Q: What does r²SCAN+rVV10 give for the (102) surface of Ag2CuAsSe4 [I-4]?
A: The surface energy σ is 0.4 J m⁻².

Task: estimate the derived from AMSET without the carriers' screening of phonons (r²SCAN's bands fitted to HSE06's, with spin-orbit coupling), and from the phonons' Boltzmann equation (r²SCAN) result for Co3InSnS2 [R-3m].
Answer: zT_max (n-type, 300 K, calculated κ_lat) 0.22

Q: What does HSE06 give for Cd2In3AlGe2P8 [P-4]?
A: The net magnetization is 0.0 μ_B/atom.

Q: What does r2SCAN give for the Mo2O(103) surface [I41/amd]?
A: The work function is 4.1 eV.